{"compound": "alpha-Al2O3", "space_group": "R-3c", "system": "Mg incorporated on the Al sublattice paired with an interstitial Cu atom, charge -1, spin 1/2, about C3 symmetry, nucleus: O with 3 Al at 1.79 to 1.88 Å and 1 Cu at 2.14 Å, 2.38 Å from the atom with the most spin, mean of 3 alike", "method": "DD-PBE0 on HSE06 geometries", "remark": "this charge is never the stable one", "¹⁷O Fermi contact term [MHz]": -175, "¹⁷O anisotropic hfi parameter (A∥ − a)/2 [MHz]": -15.6, "N↑ − N↓ in the atom's Voronoi cell [electrons]": 0.109}
{"compound": "cubic In2O3", "system": "Bi incorporated on the In sublattice, 1 × 10²⁰ cm⁻³ defects in the +2 charge state on C2 indium sites, excluding phonon scattering by free carriers", "method": "r2SCAN + T-matrix and Boltzmann transport", "remark": "this method missed its lab check on dopants that give free carriers", "lattice thermal conductivity κ_L at 300 K in the mass-only approximation for defect scattering [W/(m·K)]": 12.3}
{"compound": "Ti diffusion along the Σ13 (510)[001] STGB in bcc Mo", "method": "PBEsol", "remark": "the same calculation in r2SCAN missed its lab check", "segregation energy referenced to the solute's lowest-energy site in bulk Mo (negative values favor segregation) [eV]": -0.06}
{"compound": "wet-etch reaction in which aqueous OH⁻ breaks the Si-Si bond of silicon modeled as a SiH(SiH3)2-SiH3 cluster", "system": "2 additional explicit water molecules, 1 M etchant, associative mechanism", "method": "ωB97M-V/SMD//B3LYP-D4", "remark": "this method missed its lab check; the change with temperature is unreliable", "ΔG‡ at 80 °C (maximum rise in G from the reactants or any prior minimum) [kJ/mol]": 55.6, "log10(k_Eyring/s⁻¹) per bond at 80 °C with 1 mol/L etchant": 4.6}
{"compound": "Co", "space_group": "P63/mmc", "system": "(6-1-50) surface, unreconstructed, terrace ending in a close pair of planes, vicinal to (10-10), lowest-energy edge termination in PBEsol, whose least coordinated atom is Co with 7 neighbours", "experiment": "Co (hcp, P63/mmc): work function = 5 eV", "method": "r2SCAN+rVV10 on rescaled PBEsol geometries", "remark": "not checked against measurements", "work function [eV]": 4.71}
{"compound": "a 5-layer stack of MoSe2 in AbA BcB AbA BcB CaC stacking", "system": "sites lettered from the bottom, anions in capitals", "method": "rev-vdW-DF2", "remark": "not checked against measurements", "lattice constant (fixed at the monolayer value) [angstrom]": 3.294, "electrostatic potential of the top vacuum region relative to the bottom one [mV]": -109.4, "vertical 2D polarization (up is positive) [pC/m]": -0.969}
{"compound": "β-Si3N4", "system": "Mg incorporated on the Si sublattice paired with antisite Si on the N sublattice, N site, CN = 3 (Si), d_avg = 1.74 Å, M = 1 μB (q = -2), 0 μB (q = -3)", "method": "DD-r2SCAN", "remark": "the pair isn't bound at some charges", "E(2-/3-) - E_VBM [eV]": 4.94, "E_CBM - E(2-/3-) [eV]": 2.01}
{"compound": "hydroxylated rutile SnO2(110), with 4.7 terminal OH and 4.7 bridging OH per nm²", "system": "reaction O-H* + SnMe4 → O-SnMe3* + CH4 (first ligand exchange), 1.29 nm² cell", "method": "r2SCAN+rVV10", "remark": "this method missed its lab check on barriers; sensitive to the slab's thickness", "E_a from the adsorbed state [eV]": 1.19, "ΔE_TS with reactants at infinite separation as reference [eV]": 0.71, "E_a,rev (from adsorbed products) [eV]": 2.01, "energetic span of the reaction path, desorption included (largest rise from any state to a later one) [eV]": 1.19}